Simulation summary

β-Si3N4, Os-for-Si substitution, charge +1, spin 1/2, about Cs symmetry, nucleus: N with 2 Si at 1.73 to 1.75 Å and 1 Os at 1.88 Å, 1.88 Å from the atom with the most spin, mean of 2 alike | hybrid DFT (HSE06) | isotropic ¹⁴N hyperfine coupling a 4.39 MHz | axial ¹⁴N hyperfine coupling b (A∥ = a + 2b) 8.74 MHz | net spin on the atom (in its Voronoi cell) 0.156 electrons | net s spin on the atom (in its PAW sphere) 0.003 electrons | net p spin on the atom (in its PAW sphere) 0.100 electrons
wurtzite GaN (P6_3mc), pair made of a Ca-for-Ga substitution and the Li interstitial, charge +1, spin 1/2, about Cs symmetry, nucleus: N with 3 Ga at 1.96 to 2.00 Å and 1 Ca at 2.17 Å, with the most spin | r2SCAN on HSE06 geometries (remark: in a test radical the isotropic part was over 25% off the all-electron value) | isotropic ¹⁴N hyperfine coupling a 50.3 MHz | axial ¹⁴N hyperfine coupling b (A∥ = a + 2b) 32.7 MHz